Zn2VO(AsO4)2 (Cc); r²SCAN+U+rVV10; calculated min. direct gap: 2.59 eV
Ag5SbPON (P1); r²SCAN+rVV10; ρ: 7.88 g/cm³; decomposition energy (negative if stable): 48 meV per atom